First-principles data

- Ga-doped Σ5 (001) twist grain boundary in bcc Mo, substitutional at the most compressed Mo site, one solute per 0.99 nm²: r²SCAN (remark: this method missed its lab check) E_seg relative to a substitutional site in bulk Mo (negative if bound) -0.35 eV